First-principles data

Compound	System	Theory	Remark	Energy relative to the preferred form with site symmetry m [eV]	Mean nearest-neighbor distance of F [Å]	Displacement of F from the lattice site [Å]	Magnetic moment per dopant [μB]
F-substituted 2H-MoTe2 (P63/mmc, 2.08% of Te replaced, N_F = 5.4×10²⁰ cm⁻³)	bulk layered crystal, periodic array of neutral dopants, at the undoped r2SCAN+rVV10 lattice, a competing form, site symmetry 3m	r²SCAN+rVV10	not checked against measurements	0.18	2.279	0.59	0.98